Calculations on GaInS3 [#194] with DFT-PBE yield a K0 of 71 GPa. Calculations on IrCoGe2Si2 [#166] with DFT-PBEsol yield a ρ_calc of 8.448 g cm⁻³, an average nearest-neighbor distance of 2.358 Å, a cell parameter a of 3.917 Å, a c of 20.09 Å and an average nearest-neighbor distance at the 8-coordinate Ir site of 2.524 Å. With DFT-PBE, we obtain for GeSi2O6 [#5] (under uniaxial strain of -2.4% in the [100] direction) a calculated Eg of 4.61 eV. With mBJ, we obtain for CdPbTe2 [#156] (external pressure of 2 GPa) a calculated minimum direct band gap of 1.727 eV.